crystal  symmetry  functional  result
RbMgBi  P4/nmm  GGA-PBEsol  elastic stiffness coefficient c13 11.51 GPa; elastic stiffness coefficient c33 28.01 GPa; elastic stiffness coefficient c44 9.21 GPa; ν_VRH 0.237; speed of sound (longitudinal, polycrystalline) 2.706 km/s; transverse sound velocity vt of the polycrystalline aggregate 1.588 km/s
AlB4N5  R3m  GGA-PBEsol  elastic stiffness coefficient c13 93.65 GPa; elastic stiffness coefficient c33 869.3 GPa; elastic stiffness coefficient c44 178.7 GPa; ν_VRH 0.200; empirical Vickers hardness estimate 36.55 GPa; speed of sound (longitudinal, polycrystalline) 13.68 km/s
D022 MoNi3  -  HSE  elastic stiffness coefficient c13 196.2 GPa; elastic stiffness coefficient c33 366.8 GPa; elastic stiffness coefficient c44 144.1 GPa; ν_VRH 0.325; speed of sound (longitudinal, polycrystalline) 6.319 km/s; transverse sound velocity vt of the polycrystalline aggregate 3.220 km/s
Rh2MgIn  P4/mmm, no. 123  GGA-PBEsol  elastic stiffness coefficient c13 108.4 GPa; elastic stiffness coefficient c33 230.1 GPa; elastic stiffness coefficient c44 94.47 GPa; ν_VRH 0.275; speed of sound (longitudinal, polycrystalline) 5.237 km/s; transverse sound velocity vt of the polycrystalline aggregate 2.919 km/s
VPd2Ni  P4/mmm, no. 123  GGA-PBEsol  elastic stiffness coefficient c13 168.3 GPa; elastic stiffness coefficient c33 306.4 GPa; elastic stiffness coefficient c44 122.6 GPa; ν_VRH 0.316; speed of sound (longitudinal, polycrystalline) 5.734 km/s; transverse sound velocity vt of the polycrystalline aggregate 2.974 km/s
TiNbMoZn  P4mm, no. 99  HSE  elastic stiffness coefficient c13 105.2 GPa; elastic stiffness coefficient c33 221.2 GPa; elastic stiffness coefficient c44 21.63 GPa; ν_VRH 0.392; speed of sound (longitudinal, polycrystalline) 5.167 km/s; transverse sound velocity vt of the polycrystalline aggregate 2.175 km/s
ordered K0.5Na0.5MgBi  P4mm, no. 99  HSE  elastic stiffness coefficient c13 13.03 GPa; elastic stiffness coefficient c33 26.46 GPa; elastic stiffness coefficient c44 8.93 GPa; ν_VRH 0.261; speed of sound (longitudinal, polycrystalline) 2.868 km/s; transverse sound velocity vt of the polycrystalline aggregate 1.632 km/s
CdAu2Al  P4/mmm, no. 123  HSE  elastic stiffness coefficient c13 108.7 GPa; elastic stiffness coefficient c33 164.0 GPa; elastic stiffness coefficient c44 44.70 GPa; ν_VRH 0.421; speed of sound (longitudinal, polycrystalline) 3.274 km/s; transverse sound velocity vt of the polycrystalline aggregate 1.207 km/s
ZrAgGa2  P4/mmm  HSE  elastic stiffness coefficient c13 76.72 GPa; elastic stiffness coefficient c33 176.3 GPa; elastic stiffness coefficient c44 65.73 GPa; ν_VRH 0.277; speed of sound (longitudinal, polycrystalline) 4.841 km/s; transverse sound velocity vt of the polycrystalline aggregate 2.689 km/s
CsAgTe  P-6m2, no. 187  GGA-PBEsol  elastic stiffness coefficient c13 10.15 GPa; elastic stiffness coefficient c33 32.92 GPa; elastic stiffness coefficient c44 11.16 GPa; ν_VRH 0.268; speed of sound (longitudinal, polycrystalline) 2.871 km/s; transverse sound velocity vt of the polycrystalline aggregate 1.615 km/s
KHBr2  I4/mcm, no. 140  GGA-PBEsol  elastic stiffness coefficient c13 6.63 GPa; elastic stiffness coefficient c33 16.97 GPa; elastic stiffness coefficient c44 5.20 GPa; ν_VRH 0.269; speed of sound (longitudinal, polycrystalline) 2.716 km/s; transverse sound velocity vt of the polycrystalline aggregate 1.528 km/s
NbMo3  P4/mmm, no. 123  DFT-LDA  elastic stiffness coefficient c13 159.3 GPa; elastic stiffness coefficient c33 477.5 GPa; elastic stiffness coefficient c44 92.64 GPa; ν_VRH 0.311; speed of sound (longitudinal, polycrystalline) 6.401 km/s; transverse sound velocity vt of the polycrystalline aggregate 3.353 km/s
Al3B2P3As2  R3m  GGA-PBEsol  elastic stiffness coefficient c13 51.07 GPa; elastic stiffness coefficient c33 231.6 GPa; elastic stiffness coefficient c44 45.52 GPa; ν_VRH 0.257; empirical Vickers hardness estimate 8.411 GPa; speed of sound (longitudinal, polycrystalline) 7.235 km/s
Cu2AuIn  P4/mmm  GGA-PBEsol  elastic stiffness coefficient c13 130.0 GPa; elastic stiffness coefficient c33 148.3 GPa; elastic stiffness coefficient c44 65.59 GPa; ν_VRH 0.380; speed of sound (longitudinal, polycrystalline) 3.923 km/s; transverse sound velocity vt of the polycrystalline aggregate 1.728 km/s
ScRhPt2  P4/mmm, no. 123  GGA-PBEsol  elastic stiffness coefficient c13 166.4 GPa; elastic stiffness coefficient c33 338.4 GPa; elastic stiffness coefficient c44 145.4 GPa; Drude plasma energy ħω_p averaged over directions 5.765 eV; intraband plasma energy for polarisation parallel to the basal plane 5.752 eV; ωp ∥ c 5.791 eV
BaAuIn  P-6m2  HSE  elastic stiffness coefficient c13 25.61 GPa; elastic stiffness coefficient c33 38.02 GPa; elastic stiffness coefficient c44 17.17 GPa; ν_VRH 0.329; speed of sound (longitudinal, polycrystalline) 2.696 km/s; transverse sound velocity vt of the polycrystalline aggregate 1.361 km/s
LaHBr2  R3m, no. 160  rVV10  elastic stiffness coefficient c13 10.92 GPa; elastic stiffness coefficient c33 31.25 GPa; elastic stiffness coefficient c44 7.83 GPa; ν_VRH 0.258
Ba2Ca2P2O  I4/mmm, no. 139  GGA-PBEsol  elastic stiffness coefficient c13 23.49 GPa; elastic stiffness coefficient c33 93.32 GPa; elastic stiffness coefficient c44 23.81 GPa; ν_VRH 0.234; speed of sound (longitudinal, polycrystalline) 4.916 km/s; transverse sound velocity vt of the polycrystalline aggregate 2.898 km/s
YGaN2  P-4m2  AM05  elastic stiffness coefficient c13 112.8 GPa; elastic stiffness coefficient c33 164.9 GPa; elastic stiffness coefficient c44 26.55 GPa; ν_VRH 0.386; speed of sound (longitudinal, polycrystalline) 5.726 km/s; transverse sound velocity vt of the polycrystalline aggregate 2.463 km/s
HgSnSe2  P4/mmm  GGA-PBEsol  elastic stiffness coefficient c13 33.39 GPa; elastic stiffness coefficient c33 124.2 GPa; elastic stiffness coefficient c44 15.27 GPa; ν_VRH 0.336; speed of sound (longitudinal, polycrystalline) 3.389 km/s; transverse sound velocity vt of the polycrystalline aggregate 1.685 km/s
LiCdPTe4  I-4  GGA-PBEsol  elastic stiffness coefficient c13 14.41 GPa; elastic stiffness coefficient c33 21.87 GPa; elastic stiffness coefficient c44 6.52 GPa; ν_VRH 0.345; speed of sound (longitudinal, polycrystalline) 2.272 km/s; transverse sound velocity vt of the polycrystalline aggregate 1.104 km/s
KYIn2Br6  R3  GGA-PBEsol  elastic stiffness coefficient c13 10.86 GPa; elastic stiffness coefficient c33 11.49 GPa; elastic stiffness coefficient c44 5.04 GPa; ν_VRH 0.394; speed of sound (longitudinal, polycrystalline) 2.143 km/s; transverse sound velocity vt of the polycrystalline aggregate 0.896 km/s
RuCuZn2  P4/mmm, no. 123  HSE  elastic stiffness coefficient c13 133.1 GPa; elastic stiffness coefficient c33 216.2 GPa; elastic stiffness coefficient c44 122.0 GPa; ν_VRH 0.287; speed of sound (longitudinal, polycrystalline) 5.325 km/s; transverse sound velocity vt of the polycrystalline aggregate 2.911 km/s
Ir3Ga  P4/mmm, no. 123  GGA-PBEsol  elastic stiffness coefficient c13 217.2 GPa; elastic stiffness coefficient c33 414.8 GPa; elastic stiffness coefficient c44 78.31 GPa; Drude plasma energy ħω_p averaged over directions 6.229 eV; intraband plasma energy for polarisation parallel to the basal plane 6.615 eV; direction-averaged resistivity scaling figure of merit (ρ0λ) 6.996 10⁻¹⁶ Ω m²